Calculated properties

Au8Zn2Al (C2/m) (-3% biaxial strain in the (100) plane, other dimensions held) was studied in r²SCAN+SOC, where its N(E) within ~0.4 eV of E_F equals 0.256 states/eV per atom. thiourea (CH4N2S) (Pnma) was studied in LDA, where its hole eff. mass (directional harmonic avg.) equals 1.315 m₀. Within GFN1-xTB (tight binding), GeSi4C (Imm2) (+2.4% uniaxial strain along [010]) is found to have a strain energy of 4.765 meV per atom and a uniaxial stress σ (positive in tension) of 3.427 GPa. HfTa2Ge2 (P4/mbm) (+2% uniaxial strain along [110]) was studied in HSE06, where its N(E) within ~0.2 eV of E_F equals 0.194 states/eV per atom. MgFe2O3 (C2/m) was studied in PBEsol+DMFT, where its largest paramagnetic-state d-shell local moment at long times equals 3.847 Bohr magnetons and its largest instantaneous d-electron local moment equals 3.868 Bohr magnetons. Pt8Zr (I4/mmm) (on the lattice of Pt8Al) was studied in PBEsol, where its calculated electronic band gap equals 0.00 eV. VS2H (R3m) (+1% uniaxial strain along [1-100]) was studied in PBEsol+DMFT, where its largest paramagnetic-state d-shell local moment at long times equals 0.000 Bohr magnetons and its largest instantaneous d-electron local moment equals 1.724 Bohr magnetons. Ag3SO4F (P-43m) (-3.6% biaxial strain in the (001) plane, other dimensions held) was studied in DD-RSH-CAM, where its calculated E_g^dir equals 5.711 eV. CrMoN2 (P4/mmm) (at 6 GPa) was studied in PBEsol, where its net spin moment equals 0.45 μB per atom. Within r²SCAN+rVV10, Hf3Mn2Pd (P4/mmm) (remark: doubtful: it includes the strain energy of another functional's geometry) is found to have a formation energy per atom of -0.31 eV/atom. Within MACE-MPA-0 (machine-learned potential), Mg2Zn3S2Te3 (R3m) is found to have an average volume per atom of 27.4 Å³/atom. Within PET-OMAD-S (machine-learned potential), Ba2TcSe4 (I4/mmm) (+2.4% biaxial strain in the (100) plane, other dimensions held) is found to have a strain energy of 11.40 meV per atom and an average in-plane normal stress (+ tensile, − compressive) of 2.599 GPa. Within HSE06, Ta3Cu2 (I4/mmm) is found to have a N(E) within ~0.2 eV of E_F of 0.432 states/eV per atom. HfMnSb (P4/nmm) (on the lattice of TiMnSb) was studied in N12, where its calculated electronic band gap equals 0.00 eV. Within PET-OMat-S (machine-learned potential), CaMnAs (P4/nmm) (at 4.5 GPa) is found to have a bulk modulus B_0 of 87 GPa. Within LDA, Li2CdSiS2Se2 (Cc) (remark: doubtful: it includes the strain energy of another functional's geometry) is found to have a total energy with respect to the Fmm2-ordered phase of -2.201 meV per atom.